[PET-OMAD-S (machine-learned potential)] tetragonal GaBAs2 (P-4m2): shear modulus (Hill average) = 57.24 GPa, Young's modulus (Hill average) = 142.3 GPa, elastic constant C11 = 178.8 GPa, elastic constant C12 = 34.09 GPa, elastic constant C13 = 61.25 GPa, elastic constant C33 = 161.8 GPa
[PBEsol] tetragonal AlAg (P4/nmm): density of states within about 0.2 eV of the Fermi level = 0.385 states/eV per atom, mean Fermi velocity = 8.826 10⁵ m/s, Drude plasma energy (mean over directions) = 8.318 eV, Drude plasma energy (in the basal plane) = 8.892 eV, Drude plasma energy (along c) = 7.029 eV, resistivity times mean free path, ρλ (mean over directions) = 7.796 10⁻¹⁶ Ω m²